{"compound": "amorphous In-Zn oxide (In:Zn = 2:1)", "system": "O atom (bonded to 1 In and 3 Zn; 2.94 Å from the defect) at an O vacancy holding two H (charge +2; as one H on metal and a hydroxyl; the missing O was bonded to 2 In and 2 Zn; nearest metals In at 2.0 Å, Zn at 2.1 Å, In at 2.7 Å, Zn at 3.3 Å and Zn at 3.4 Å)", "method": "LAK on r2SCAN geometries", "remark": "such values missed their lab check; a learned potential made the glass", "¹⁷O QCC (C_Q) [MHz]": -0.40}
{"compound": "amorphous multicomponent oxide with In, Ga and Zn cations in a mole ratio of 3:1:2", "system": "O atom (bonded to 2 In and 2 Zn at 1.88 to 2.22 Å), defect-free, quenched sample 2", "method": "r2SCAN", "remark": "such values missed their lab check; a learned potential made the glass", "¹⁷O QCC (C_Q) [MHz]": -3.25, "EFG tensor asymmetry": 0.83}
{"compound": "underdense amorphous InGaZnO4 of density 4.75 g/cm³", "system": "O atom (bonded to 2 Ga; to 2 Ga and 1 Zn without the defect; 2.36 Å from the defect) at an O vacancy holding one H (charge +1; as H on metal; the missing O was bonded to 1 In, 2 Ga and 1 Zn; nearest metals Ga at 1.9 Å, Ga at 2.2 Å, In at 2.3 Å, Zn at 2.5 Å and Ga at 3.0 Å)", "method": "LAK on r2SCAN geometries", "remark": "such values missed their lab check; a learned potential made the glass", "¹⁷O QCC (C_Q) [MHz]": -5.42}
{"compound": "amorphous Ga-Zn oxide (Ga:Zn = 2:1)", "system": "O atom (of a hydroxyl; neighbours Ga at 1.89 Å (which has 4 O), Ga at 1.89 Å (4 O); H at 1.048 Å; 1.05 Å from the defect) at interstitial H (charge +1; as a hydroxyl; nearest metals Ga at 2.2 Å, Ga at 2.3 Å, Ga at 2.6 Å, Ga at 2.8 Å and Ga at 3.4 Å)", "method": "HSE06 on r2SCAN geometries", "remark": "such values missed their lab check; a learned potential made the glass", "¹⁷O QCC (C_Q) [MHz]": 6.58, "EFG tensor asymmetry": 0.23}
{"compound": "non-crystalline Ga-Zn oxide of metal composition Ga:Zn = 1:1", "system": "O atom (bonded to 2 Ga and 1 Zn; 2.95 Å from the defect) at an O vacancy holding two H (charge +2; as one H on metal and a hydroxyl; the missing O was bonded to 2 Ga and 2 Zn; nearest metals Ga at 1.8 Å, Zn at 2.6 Å, Zn at 2.9 Å, Ga at 3.0 Å and Zn at 3.1 Å)", "method": "HSE06 on r2SCAN geometries", "remark": "such values missed their lab check; a learned potential made the glass", "¹⁷O QCC (C_Q) [MHz]": 5.64}
{"compound": "non-crystalline In-Zn oxide of metal composition In:Zn = 1:1", "system": "O atom (bonded to 2 In and 1 Zn; 3.14 Å from the defect) at an O vacancy holding two H (charge 0; as two H on metals; the missing O was bonded to 4 In; nearest metals In at 2.1 Å, In at 2.2 Å, In at 2.2 Å, In at 2.3 Å and Zn at 3.5 Å)", "method": "HSE06 on r2SCAN geometries", "remark": "such values missed their lab check; a learned potential made the glass", "¹⁷O QCC (C_Q) [MHz]": 3.78}
{"compound": "amorphous multicomponent oxide with In, Ga and Zn cations in a mole ratio of 4:2:3", "system": "O atom (bonded to 4 In; 3.94 Å from the defect) at an O vacancy (charge 0; the missing O was bonded to 3 In and 1 Zn; nearest metals In at 1.8 Å, Zn at 1.8 Å, In at 2.5 Å, In at 3.1 Å and Zn at 3.6 Å)", "method": "LAK on r2SCAN geometries", "remark": "such values missed their lab check; a learned potential made the glass", "¹⁷O QCC (C_Q) [MHz]": 2.10}
{"compound": "non-crystalline In-Zn oxide of metal composition In:Zn = 5:1", "system": "O atom (bonded to 3 In and 1 Zn; 3.25 Å from the defect) at an O vacancy (charge +2; the missing O was bonded to 4 In and 1 Zn; nearest metals Zn at 2.2 Å, In at 2.5 Å, In at 2.6 Å, In at 2.7 Å and In at 2.8 Å)", "method": "LAK on r2SCAN geometries", "remark": "such values missed their lab check; a learned potential made the glass", "¹⁷O QCC (C_Q) [MHz]": -1.63}
{"compound": "amorphous multicomponent oxide with In, Ga and Zn cations in a mole ratio of 3:1:1", "system": "O atom (bonded to 1 In, 2 Ga and 1 Zn at 1.87 to 2.32 Å), defect-free, quenched sample 4", "method": "r2SCAN with semicore states", "remark": "such values missed their lab check; a learned potential made the glass", "¹⁷O QCC (C_Q) [MHz]": -2.05}
{"compound": "non-crystalline Ga2O3", "system": "O atom (bonded to 3 Ga; 3.39 Å from the defect) at an O vacancy holding one H (charge +1; as H on metal; the missing O was bonded to 3 Ga; nearest metals Ga at 1.7 Å, Ga at 1.9 Å, Ga at 2.5 Å, Ga at 3.1 Å and Ga at 3.5 Å)", "method": "r2SCAN", "remark": "such values missed their lab check; a learned potential made the glass", "¹⁷O QCC (C_Q) [MHz]": 5.77, "EFG tensor asymmetry": 0.44}
{"compound": "amorphous multicomponent oxide with In, Ga and Zn cations in a mole ratio of 1:3:2", "system": "O atom (bonded to 2 Ga and 1 Zn; to 3 Ga and 1 Zn without the defect; 3.50 Å from the defect) at interstitial H (charge -1; as a hydroxyl; nearest metals Ga at 2.4 Å, Zn at 2.7 Å, Ga at 2.9 Å, In at 3.1 Å and In at 3.2 Å)", "method": "HSE06 on r2SCAN geometries", "remark": "such values missed their lab check; a learned potential made the glass; metals trap two of the electrons, and in HSE06 such forms are almost never as stable as charge +1; includes a lasting rearrangement of the glass", "¹⁷O QCC (C_Q) [MHz]": 3.61}
{"compound": "amorphous In-Ga oxide (In:Ga = 1:1)", "system": "O atom (bonded to 1 In and 2 Ga; 3.38 Å from the defect) at interstitial H (charge +1; as a hydroxyl; nearest metals Ga at 2.5 Å, Ga at 2.6 Å, In at 2.7 Å, In at 3.0 Å and In at 3.0 Å)", "method": "LAK on r2SCAN geometries", "remark": "such values missed their lab check; a learned potential made the glass", "¹⁷O QCC (C_Q) [MHz]": 4.56}